cubic CRh3Tb in Pm-3m, No. 221 / r²SCAN / mean Bader charge on terbium atoms 1.61 e / mean Bader charge on rhodium atoms -0.27 e / mean Bader charge on carbon atoms -0.79 e